At the GGA-PBEsol level, a neutral Al vacancy (next to 3 Al, 12 Co and 1 Ta) in TaNbCo8Al2 (P3m1) (36-atom cell) shows a near-Fermi-level density of states (DOS, window half-width ≈ 0.4 eV) of 1.255 states/eV per atom, a degree of spin polarisation around E$_{F}$ of -12.91 %, a total spin moment per cell of 10.56 μB and a maximum spin magnetic moment on a single atom of 0.941 μB.
According to HSE, silicon-site antimony in IrNiSi (F$\bar{4}$3m) (1 out of 8) has a near-Fermi-level density of states (DOS, window half-width ≈ 0.4 eV) of 0.296 states/eV per atom.